Task: estimate the r2SCAN result for MgNi2Al (space group No. 225) (remark: without LO-TO splitting).
Answer: highest phonon wavenumber at q = 0 (without LO–TO splitting) 353 cm-1

Task: estimate the HSE06 result for IrCu2Al (space group No. 216) (remark: without LO-TO splitting).
Answer: highest phonon wavenumber at q = 0 (without LO–TO splitting) 304 cm-1

Q: What does GFN1-xTB (tight binding) give for Ga3VO7 (space group No. 160) (remark: without LO-TO splitting)?
A: The highest phonon wavenumber at q = 0 (without LO–TO splitting) is 787 cm-1.

Task: estimate the r2SCAN result for ordered Sn0.25Si0.75 (space group No. 187) (remark: without LO-TO splitting).
Answer: highest phonon wavenumber at q = 0 (without LO–TO splitting) 467 cm-1